DFT results

low quartz (silica), interstitial F atom, total spin moment of 0 μB in the +1 charge state and 1 μB in the 0 charge state, with a metastable structure in the 0 charge state by HSE06 (remark: the same atoms are lower as another defect; a lower electronic state was found; such energies were too low in their lab check) → vertical luminescence energy for conduction-band electron capture, initial defect charge +1 2.01 eV, E_opt (vertical), hole photoionization to the valence band from charge +1 5.81 eV
Si-C bond scission of SiF₃-CH₂Cl by water in aqueous solution (cluster model of an as-made or plasma-exposed low-k film), associative mechanism, in pure water, 3 extra water molecules treated explicitly by ωB97M-V/SMD//B3LYP-D4 (remark: this method missed its lab check) → gas-phase electronic energy term in the Gibbs free energy barrier ΔG‡ at 25 °C 145.1 kJ/mol, continuum solvation component of the Gibbs free energy barrier at 25 °C -52.1 kJ/mol, ΔZPE‡ at 25 °C -3.9 kJ/mol, thermal enthalpy contribution to ΔG‡ at 25 °C -1.1 kJ/mol, entropic barrier −TΔS‡ at 25 °C 46.8 kJ/mol
As dangling bond (backed by one As, one Ga and one In) with added Br near the interface of Al₂O₃ on As-terminated In₀.₅Ga₀.₅As(001), 0.9 Å deep in In₀.₅Ga₀.₅As, interface 1, top As-terminated In₀.₅Ga₀.₅As(001)/Al₂O₃ interface by HISS (remark: one site in one model; the carrier is trapped on other atoms nearby; the site was built around H, so may be tight; a lower structure may be missing; the passivant also bonds to other atoms; not checked against measurements) → binding energy of Br relative to a free Br atom (positive if bound), charge state 0 before and after binding 2.11 eV, E_bind(Br) (relative to the isolated atom, εF at the VBM of In₀.₅Ga₀.₅As, positive if exothermic) 2.11 eV
cubic yttrium oxide in Ia3̄, N on the O site, C1 geometry, q = +4 by RPBE at r2SCAN's lattice → ⟨d(N–O)⟩ over 2 O neighbors of the defect N 1.381 Å
reaction Rh(acac)(cod)* → Rh(CH3C(O)CHC(CH2)O)(cod)* + H* on Rh(111) precovered with 7.6 O per nm², 1.57 nm² cell, acac: acetylacetonate, cod: 1,5-cyclooctadiene by harmonic transition-state theory on rev-vdW-DF2 (remark: this method missed its lab check on clean surfaces' barriers; the layer has a lower arrangement that the search missed; the layer rearranges into a higher form than its reference, and a lower one may exist; the search may have missed a lower arrangement of the layer; any barrier to entering the layer is left out; may be too fast, as any rise to the separated fragments isn't counted) → log10(sr) at 300 °C, with sr the reactive sticking coefficient without blocking by the layer -0.1
a free-standing (100) film of 6 cation layers cut from cubic (fluorite, Fm-3m) CeO2, with 3 HF taken up on each face per 29 Å² cell by HSE06 on r2SCAN+rVV10 geometries (remark: not checked against measurements; some molecules are loosely bound and turn easily; sensitive to the arrangement of H; the k-mesh can miss a band edge) → ionization energy averaged over both surfaces 8.49 eV, depth of the conduction band minimum below the vacuum level, averaged over both faces 5.08 eV, calculated band gap (counting any surface states) 3.41 eV
Si-C scission of SiF₃-CH₂Cl by F⁻ in water, modelling a low-k film before or after plasma exposure, 3 added explicit waters, c(etchant) = 1 mol/L, along the associative path by ωB97M-V/SMD//B3LYP-D4 (remark: this method missed its lab check) → largest free energy barrier at 25 °C measured from the reactants or any preceding minimum 114.3 kJ/mol, log10 of the Eyring rate constant per bond (s⁻¹) at 25 °C and 1 M etchant -7.2, common logarithm of the per-bond second-order rate constant k2 in L mol⁻¹ s⁻¹ (Eyring theory, 25 °C, infinite dilution) -2.4
amorphous In-Ga-Zn oxide (In:Ga:Zn = 1:3:2), Ga atom (bonded to 4 O; 3.78 Å from the defect) at interstitial H (charge -1; as H on metal; nearest metals Zn at 1.6 Å, Ga at 1.9 Å, Ga at 2.7 Å, Zn at 2.7 Å and Zn at 3.6 Å) by LAK on r2SCAN geometries (remark: such values missed their lab check; a learned potential made the glass; usually not the lowest form at this charge) → C_Q (e²qQ/h) of ⁷¹Ga 6.6 MHz